Sb/Ag(100), single adatom at a close-packed step
functional: r2SCAN+rVV10
remark: this method missed its lab check on barriers
terrace hopping barrier, upper terrace: 0.785 eV
Ea for hopping along the step foot: 0.376 eV
hopping barrier for interlayer transport down the step, measured from the upper-edge site: 1.185 eV
ES barrier for descent by hopping, E_saddle(step) − E_saddle(terrace): 0.390 eV
step-descent barrier by exchange, from the upper step edge: 0.546 eV
Ehrlich–Schwoebel barrier for exchange (step-descent saddle energy minus terrace saddle energy): -0.249 eV